Computed values

Mg2PtAg2Pd [Pm] / r2SCAN / calculated energy gap 0.00 eV
YbLu$_{3}$O$_{4}$Cl$_{4}$ [Pm, #6] / rev-vdW-DF2 (remark: 4f levels left out) / calculated energy gap 4.43 eV
Zr2CoGa3 [P63/mmc], (10-10) surface, 9.0 Å film / r2SCAN / calculated energy gap 0.00 eV
Ta8Pd, (100) film, about 10 Å thick / PBEsol / calculated energy gap 0.00 eV
(110) intermetallic TaFe surface [Pm-3m, #221], 10.7 Å thick / PBEsol / calculated energy gap 0.00 eV
PdAuSb$_{2}$ (palladium gold antimonide) [P-3m1, #164], (10-10) surface, 14.7 Å thick / HSE06 / calculated energy gap 0.00 eV
(001) AgNO$_{3}$ surface [P2$_{1}$2$_{1}$2, #18], 20.4 Å thick / HSE06 / calculated energy gap 3.96 eV
Cs$_{2}$TaBr$_{6}$ (cesium tantalum bromide) [Fm-3m, #225], (110) surface, 15.1 Å thick / HSE06 / calculated energy gap 0.00 eV